At the TASK on r2SCAN geometries level, SiGe (F-43m) with Se on 3.12% of the Ge sites (7.3×10²⁰ cm⁻³) (ordered alloy, periodic array of neutral dopants, at the undoped r2SCAN lattice, no spin-orbit coupling) (remark: not checked against measurements) shows a calculated band gap Eg of the undoped host of 1.105 eV.
At the HSE06 on r2SCAN geometries level, ZnSe (F-43m) with Sb on 6.25% of the Se sites (1.4×10²¹ cm⁻³) (periodic array of neutral dopants, at the undoped r2SCAN lattice, no spin-orbit coupling) (remark: not checked against measurements) shows a calculated band gap Eg of the undoped host of 2.377 eV.
According to HSE06 on r2SCAN geometries, bulk SiGe (F-43m) in which 3.12% of the silicon sites are occupied by manganese (impurity density 7.3×10²⁰ cm⁻³) (ordered alloy, neutral dopants in a periodic supercell, undoped r2SCAN lattice parameters, without SOC) (remark: not checked against measurements) has a calculated band gap Eg of the undoped host of 1.091 eV.
According to HSE06 on r2SCAN geometries, MgZnO2, Pmc2₁ phase, with 12.5% of Mg replaced by Mo (2.6 × 10^21 cm^-3) (ordered alloy, periodic array of neutral dopants, at the undoped r2SCAN lattice, site symmetry 1, no spin-orbit coupling) (remark: not checked against measurements) has a calculated band gap Eg of the undoped host of 3.845 eV.
At the r2SCAN level, the F-43m phase of SiGe with Be-for-Si substitution at 6.25% of the Si positions (doping level 1.5×10²¹ cm⁻³) (ordered alloy, neutral dopants in a periodic supercell, undoped r2SCAN lattice parameters, without SOC) (remark: not checked against measurements) shows a calculated band gap Eg of the undoped host of 0.774 eV.
At the r2SCAN on r2SCAN+rVV10 geometries level, 2H-WSe2 (P63/mmc) with a substitutional Cl_Se density of 5.0×10²⁰ cm⁻³ (1.56% of the Se sublattice) (layered crystal in bulk form, neutral dopant superlattice, r2SCAN+rVV10 cell parameters of the undoped host, SOC excluded) (remark: not checked against measurements) shows a calculated band gap Eg of the undoped host of 1.136 eV.